DFT results

| Compound | System | Method | Remark | EB(Ga 2p3/2) (adsorbate-free surface E_vac = 0, calibrated to one experimental line) [eV] |
|---|---|---|---|---|
| OH-terminated amorphous InGaZnO4 (6.9 OH nm⁻²) | surface Ga atom (bonded to 5 O, and to Cl of the adsorbate; 1.8 Å below the adsorbate-free surface's top heavy atom) beside intact adsorbed MoO2Cl2, adsorbate coverage of 0.86 per nm² | HSE06 ΔSCF on r2SCAN+rVV10 geometries | its lab check passed, but had no case like this; one small patch, and a learned potential made the glass; the surface is metastable, as it has a lower form; partly dissociated, with a bond stretched by over 18%; its calibration, in a metal, may not carry over; at best metastable, as a reacted form is lower; a bond of the surface opens | 1122.67 |